Simulation summary

PET-MAD, in a cluster expansion on structures that the potential relaxed and DFT didn't predicts that NaSc3Bi2Te2 [No. 166] (pair: Bi Te) has a disordering temperature by a learned potential's cluster expansion of 3086 K, a share of antisites at 1000 K by a learned potential's cluster expansion of 1.3 % and an ordering energy by a learned potential's cluster expansion of 91 meV per atom.
PET-MAD, in a cluster expansion on structures that the potential relaxed and DFT didn't gives NbRh2B2 [No. 144] (pair: Nb Rh) a disordering temperature by a learned potential's cluster expansion of 3664 K, a share of antisites at 1000 K by a learned potential's cluster expansion of 0.0 % and an ordering energy by a learned potential's cluster expansion of 169 meV per atom.
PET-MAD, in a cluster expansion on structures that the potential relaxed and DFT didn't predicts that Cs3K2ThP3 [No. 12] (pair: Cs K) has a disordering temperature by a learned potential's cluster expansion of 1670 K, a share of antisites at 1000 K by a learned potential's cluster expansion of 10.2 % and an ordering energy by a learned potential's cluster expansion of 56 meV per atom.
PET-MAD, in a cluster expansion on structures that the potential relaxed and DFT didn't predicts that NaAl5Ge [No. 129] (pair: Al Ge) (remark: or higher) has a disordering temperature by a learned potential's cluster expansion of 4000 K and a temperature of full disorder by a learned potential's cluster expansion of 4000 K.
PET-MAD, in a cluster expansion on structures that the potential relaxed and DFT didn't predicts that Hf3Zr3TcSb2 [No. 189] (pair: Hf Zr) has a disordering temperature by a learned potential's cluster expansion of 1310 K, a share of antisites at 1000 K by a learned potential's cluster expansion of 14.2 % and an ordering energy by a learned potential's cluster expansion of 52 meV per atom.